Simulation summary

When a sheet of InGaS2 (on the lattice of InGaSe2) is calculated with PBE+D3(BJ) (remark: without LO-TO splitting), the highest zone-center phonon is 297 cm⁻¹.